Simulation summary

formula & symmetry & case & experimental value & functional & remark & result \\
\hline
cadmium selenide & Fm$\bar{3}$m & - & CdSe (wurtzite, P63mc): zone-centre TO phonon 174.8 cm⁻¹ (single crystal, 300 K, 785 nm excitation, Raman scattering) & PBEsol & without LO-TO splitting & top optical phonon 99 cm-1 \\
lead aluminate & P6$_3$22 & - & - & PBEsol & - & mean electron mass 0.94 m_e \\
Al2In2N2PAs & Pmm2 & +2% biaxial strain in the (100) plane & - & LDA & without LO-TO splitting & top optical phonon 545 cm-1 \\
Sc$_3$InS$_6$ & R3 & - & - & r2SCAN & - & lattice constant a 6.495 Å; lattice constant c 17.63 Å; density 3.420 g/cm³; mean distance to the nearest neighbour 2.556 Å \\
Sb$_2$SeS$_3$ & Cm & - & - & rVV10 & - & energy of formation -0.3 eV/atom \\
copper niobate & P$\bar{1}$ & - & - & r2SCAN & not the ground state & energy of formation -2.4 eV/atom \\
Ni$_4$Sn$_5$Ge$_3$ & P$\bar{4}$3m & +2.4% [001] uniaxial strain & - & PBEsol & - & volume 18 Å³/atom \\
LuO$_3$ & Cmcm & +2% (001) biaxial strain, out-of-plane dimension fixed & - & HSE06 & - & theoretical band gap 0.0 eV \\
MgCdZn$_4$Se$_2$Te$_4$ & C222 & +2.4% [100]/[010] shear strain & - & SevenNet-0+D3(BJ) (machine-learned potential) & - & energy relative to the unstrained cell 0.865 meV/atom; shear stress 0.404 GPa \\
FeAu$_2$Rh & I$\bar{4}$m2 & 4 GPa & - & r2SCAN & - & density of states within about 0.2 eV of the Fermi level 0.443 states/eV per atom; mean Fermi velocity 5.466 10⁵ m/s; spin polarisation near the Fermi level -38.60 %; largest spin moment on one atom 3.439 μB \\
Sc$_3$CuO$_6$ & P$\bar{1}$ & +3% (010) biaxial strain, out-of-plane dimension fixed & - & MACE-MPA-0 (machine-learned potential) & - & energy relative to the unstrained cell 21.76 meV/atom; mean in-plane stress, positive in tension 9.697 GPa \\
Ta2Si & P-3m1 & - & - & HISS & without LO-TO splitting & top optical phonon 454 cm-1 \\
YAu$_2$Si$_2$ & I4/mmm & +6.75% [110]/[001] shear strain & - & r2SCAN+SOC & - & density of states within about 0.2 eV of the Fermi level 0.232 states/eV per atom; energy relative to the unstrained cell 17.24 meV/atom; shear stress 4.414 GPa \\
CuHg$_2$GaTe$_4$ & Cm & - & - & PBEsol & - & energy of formation -0.1 eV/atom \\
TaCu$_5$Al$_4$ & P4/mmm & - & - & HSEsol & without LO-TO splitting & top optical phonon 309 cm-1 \\
BeCd$_4$S$_5$ & I$\bar{4}$m2 & - & - & r2SCAN & without LO-TO splitting & top optical phonon 507 cm-1 \\